DFT results

## C11H7Br2N5O6 (P-1, no. 2)
r²SCAN+rVV10 shifted to the HSE06 gap results
n∞: 1.86
high-frequency relative permittivity: 3.48
index of refraction n for 589 nm light: 1.96
birefringence Δn at long wavelengths: 0.560
optical anisotropy Δn (589 nm): 0.665
direct optical absorption onset E_onset at 1 μm⁻¹: 2.39 eV

## NaLi3Mg4F12 (sodium lithium magnesium fluoride) (Im-3, no. 204)
DFT (r2SCAN) results
ΔEf: -3.52 eV/atom

## intermetallic Ti3VPt12 (P4/mmm, no. 123)
DFT (r2SCAN) results
resistivity–mean free path product along the worst axis: 34.4 ×10⁻¹⁶ Ω m²
transport spin polarization Pt: 1 %

## SrNi2P2O8 (P-1, no. 2)
r²SCAN+U results
stiffness coefficient c44: 59.0 GPa
stiffness coefficient c55: 50.5 GPa
stiffness coefficient c66: 56.6 GPa
stiffness coefficient c14: 14.7 GPa
stiffness coefficient c15: 18.7 GPa
stiffness coefficient c16: 6.9 GPa

## Ta3VB8 (tantalum vanadium boride) (P6/mmm, no. 191)
DFT (r2SCAN) results
shortest B–B distance: 1.77 Å
nearest-neighbour V–B distance: 2.31 Å
nearest-neighbour Ta–B distance: 2.42 Å

## Y2MgMnO6 (yttrium magnesium manganese oxide) (C2/m, no. 12)
r²SCAN+U results
Pugh's ratio B/G: 2.18
longitudinal acoustic velocity: 7.10 km s⁻¹
transverse sound velocity: 3.79 km s⁻¹
average sound velocity: 4.23 km s⁻¹
Debye temperature: 568 K
minimum lattice thermal conductivity κ_min: 1.7 W m⁻¹ K⁻¹

## intermetallic Er2Au (Pnma, no. 62)
DFT (r2SCAN) results
5d-projected electron count per Er site in the occupied bands: 2.1
normalized first moment of the occupied Er 5d projected density of states about EF: -1.84 eV
5d-projected electron count per Au site in the occupied bands: 9.4
normalized first moment of the occupied Au 5d projected density of states about EF: -5.25 eV

## Li3Np3TiS8 (lithium neptunium titanium sulfide) (R-3m, no. 166)
DFT (r2SCAN) results
site-projected magnetic moment of Np: 3.52 Bohr magnetons
site-projected magnetic moment of Ti: 0.41 Bohr magnetons

## intermetallic Zr2Mo (Fd-3m, no. 227)
DFT (r2SCAN) results
4d-projected electron count per Zr site in the occupied bands: 3.0
normalized first moment of the occupied Zr 4d projected density of states about EF: -1.61 eV
4d-projected electron count per Mo site in the occupied bands: 5.4
normalized first moment of the occupied Mo 4d projected density of states about EF: -1.81 eV

## KAgFeBr5 (potassium silver iron bromide) (C2/c, no. 15)
r²SCAN+U+rVV10 results
ΔEf: -0.92 eV/atom

## C15H12O5 (P-1, no. 2)
r²SCAN+rVV10 results
ΔEf: -0.26 eV/atom

## Sr2ScPd4Sn3 (P-4m2)
DFT (r2SCAN) results
real part of the dielectric constant at a wavelength of 633 nm: -4.7
imaginary part of the dielectric function at 633 nm: 11